BaPbTa2Se6 (P4/mmm) / r²SCAN+rVV10 / calculated band gap 0.00 eV
MgAg2C2O6 (P-3) / DSH / calculated band gap 5.38 eV
Zr3S5Se (R3) / sX-LDA / calculated band gap 1.20 eV
In2O2ClBr (Pmm2), on the lattice of Tl2O2ClBr / HSE06+D3 / calculated band gap 3.31 eV
NaBaTiBiO6 (F-43m, No. 216), -0.5% biaxial strain parallel to (001) / evGW0@r²SCAN / calculated band gap 2.85 eV
Ca4Se3 (R-3m, No. 166), +1.5% biaxial strain parallel to (11-20) / rMS-RPBEl / calculated band gap 0.00 eV
cubic Laves phase HfW2, fixed TaW2 cell / r²SCAN+rVV10 / calculated band gap 0.00 eV
Ga4NP2As (Cm, No. 8), uniaxial [001] strain of +3% / PBEsol+D3 / calculated band gap 0.00 eV